Task: estimate the PET-MAD-S 1.6 (machine-learned potential) result for PbSi3CGe3 (No. 25) (+3.6% (100) biaxial strain).
Answer: strain-induced change in total energy 26.58 meV atom⁻¹ and mean in-plane stress σ_∥ (positive = tensile) 5.567 GPa

Q: What does r2SCAN give for NaCuC2 (No. 123) (-0.5% uniaxial deformation along [100])?
A: The strain-induced change in total energy is 0.055 meV atom⁻¹ and the uniaxial stress σ (positive in tension) is -0.208 GPa.

Task: estimate the r2SCAN result for ZnN6 (C2) (-2.4% biaxial strain in the (001) plane, other dimensions held).
Answer: strain-induced change in total energy 2.959 meV atom⁻¹ and mean in-plane stress σ_∥ (positive = tensile) -1.494 GPa

Q: What does rev-vdW-DF2 give for SrPdSb (P-6m2) (+3% uniaxial strain along [1-100], other dimensions held) (remark: doubtful)?
A: The strain-induced change in total energy is 8.712 meV atom⁻¹.

Task: estimate the LDA result for MgInBr2Cl (No. 123) (+2% uniaxial deformation along [110]).
Answer: strain-induced change in total energy 1.212 meV atom⁻¹ and uniaxial stress σ (positive in tension) 0.804 GPa

Q: What does LDA give for In5GaSe3S3 (No. 156) (+1.5% (0001) biaxial strain)?
A: The strain-induced change in total energy is 3.392 meV atom⁻¹ and the mean in-plane stress σ_∥ (positive = tensile) is 1.355 GPa.

Task: estimate the vdW-DF2 result for 2H-carborundum (No. 186) (ε = -4.5% along [0001], all other strain components zero).
Answer: strain-induced change in total energy 36.71 meV atom⁻¹ and uniaxial stress σ (positive in tension) -24.11 GPa

Q: What does r2SCAN+D4 give for Mg2C (Fm-3m) (+3% biaxial strain in the (001) plane, other dimensions held)?
A: The strain-induced change in total energy is 20.88 meV atom⁻¹ and the mean in-plane stress σ_∥ (positive = tensile) is 7.934 GPa.

Task: estimate the PET-MAD-S 1.6 (machine-learned potential) result for KInC2O6 (R-3) (+1.6% biaxial strain in the (0001) plane, other dimensions held).
Answer: strain-induced change in total energy 3.416 meV atom⁻¹ and mean in-plane stress σ_∥ (positive = tensile) 2.508 GPa

Q: What does PET-OMAD-S (machine-learned potential) give for CsCl-type ruthenium monosilicide (-1.2% uniaxial deformation along [111])?
A: The strain-induced change in total energy is 1.442 meV atom⁻¹ and the uniaxial stress σ (positive in tension) is -3.199 GPa.

Task: estimate the r2SCAN result for Cd2MgHg2ZnS6 (No. 8) (-3% (001) biaxial strain).
Answer: strain-induced change in total energy 10.67 meV atom⁻¹ and mean in-plane stress σ_∥ (positive = tensile) -2.408 GPa

Task: estimate the WC result for zinc-blende AlP (F-43m) (-1.5% biaxial strain in the (111) plane).
Answer: strain-induced change in total energy 5.511 meV atom⁻¹ and mean in-plane stress σ_∥ (positive = tensile) -2.900 GPa

Task: estimate the PBEsol result for SrLi2SiTe4 (No. 121) (+1.6% (001) biaxial strain).
Answer: strain-induced change in total energy 2.412 meV atom⁻¹ and mean in-plane stress σ_∥ (positive = tensile) 0.821 GPa

Q: What does WC give for Ruddlesden-Popper Ba2ZrO4 (No. 139) (shear strain of +4.5% between the [110] and [001] directions)?
A: The strain-induced change in total energy is 5.058 meV atom⁻¹ and the shear stress τ is 2.170 GPa.

Q: What does r2SCAN give for ordered Sn0.5Si0.5O2 (No. 82) (-1.2% uniaxial deformation along [100])?
A: The strain-induced change in total energy is 0.523 meV atom⁻¹ and the uniaxial stress σ (positive in tension) is -0.416 GPa.

Task: estimate the EAM (force field) result for L12 TaCo3 (Pm-3m) (+2.4% biaxial strain in the (111) plane, other dimensions held).
Answer: strain-induced change in total energy 22.20 meV atom⁻¹ and mean in-plane stress σ_∥ (positive = tensile) 11.41 GPa

Q: What does r2SCAN give for NiAs-type magnesium selenide (No. 194) (-1.5% (0001) biaxial strain)?
A: The strain-induced change in total energy is 4.797 meV atom⁻¹ and the mean in-plane stress σ_∥ (positive = tensile) is -2.528 GPa.

Q: What does rVV10 give for ordered In0.75Ga0.25Se (No. 160) (+1.6% uniaxial deformation along [11-20])?
A: The strain-induced change in total energy is 1.197 meV atom⁻¹ and the uniaxial stress σ (positive in tension) is 0.806 GPa.

Q: What does r2SCAN+D3(BJ) give for SeTe2 (P1) (+1% biaxial strain in the (001) plane, other dimensions held)?
A: The strain-induced change in total energy is 1.380 meV atom⁻¹ and the mean in-plane stress σ_∥ (positive = tensile) is 0.685 GPa.

Q: What does PET-OMat-S+D3(BJ) (machine-learned potential) give for brookite (titanium(IV) oxide) (-1.6% uniaxial deformation along [001])?
A: The strain-induced change in total energy is 1.749 meV atom⁻¹ and the uniaxial stress σ (positive in tension) is -3.162 GPa.

Task: estimate the vdW-DF-cx result for ordered Sc0.75Al0.25N (No. 139) (+0.5% (001) biaxial strain).
Answer: strain-induced change in total energy 0.642 meV atom⁻¹ and mean in-plane stress σ_∥ (positive = tensile) 2.170 GPa

Q: What does GFN1-xTB (tight binding) give for zinc-blende indium mononitride (-2.4% uniaxial deformation along [111])?
A: The strain-induced change in total energy is 2.919 meV atom⁻¹ and the uniaxial stress σ (positive in tension) is -2.249 GPa.

Task: estimate the OFR2 result for ThTeF2 (No. 59) (-1.6% uniaxial deformation along [001]).
Answer: strain-induced change in total energy 1.310 meV atom⁻¹ and uniaxial stress σ (positive in tension) -1.294 GPa

Task: estimate the PBEsol result for NbSbP2O10 (No. 99) (biaxially strained by +1.6% in the (001) plane, cell otherwise fixed).
Answer: strain-induced change in total energy 7.381 meV atom⁻¹ and mean in-plane stress σ_∥ (positive = tensile) 6.103 GPa

Task: estimate the MACE-MPA-0 (machine-learned potential) result for MoFe3Si2 (No. 123) (+0.8% uniaxial deformation along [001]).
Answer: strain-induced change in total energy 0.558 meV atom⁻¹ and uniaxial stress σ (positive in tension) 2.021 GPa

Q: What does MACE-MPA-0 (machine-learned potential) give for CaSc2ZrO6 (No. 146) (shear strain of +3.6% between the [11-20] and [0001] directions)?
A: The strain-induced change in total energy is 3.395 meV atom⁻¹ and the shear stress τ is 2.338 GPa.

Task: estimate the r2SCAN result for delafossite AgAlO2 (R-3m) (+1.5% biaxial strain in the (10-10) plane).
Answer: strain-induced change in total energy 6.293 meV atom⁻¹ and mean in-plane stress σ_∥ (positive = tensile) 6.137 GPa

Task: estimate the SevenNet-l3i5 (machine-learned potential) result for Pd4S (P-421c) (+2% uniaxial strain along [110], other dimensions held).
Answer: strain-induced change in total energy 3.456 meV atom⁻¹ and uniaxial stress σ (positive in tension) 3.508 GPa

Q: What does PET-MAD-S 1.6+D3(BJ) (machine-learned potential) give for SiAsS (No. 2) (-1.2% uniaxial deformation along [100])?
A: The strain-induced change in total energy is 0.317 meV atom⁻¹ and the uniaxial stress σ (positive in tension) is -0.365 GPa.

Q: What does SG4 give for K2HgSnSe4 (No. 121) (biaxially strained by +3% in the (001) plane, cell otherwise fixed)?
A: The strain-induced change in total energy is 6.550 meV atom⁻¹ and the mean in-plane stress σ_∥ (positive = tensile) is 1.206 GPa.

Q: What does vdW-DF2 give for zinc carbodiimide (No. 122) (-1.5% uniaxial deformation along [110])?
A: The strain-induced change in total energy is 0.619 meV atom⁻¹ and the uniaxial stress σ (positive in tension) is -0.828 GPa.

Q: What does r2SCAN give for TaNbCo2Si2 (No. 115) (biaxially strained by +1.5% in the (001) plane, cell otherwise fixed)?
A: The strain-induced change in total energy is 9.961 meV atom⁻¹ and the mean in-plane stress σ_∥ (positive = tensile) is 7.037 GPa.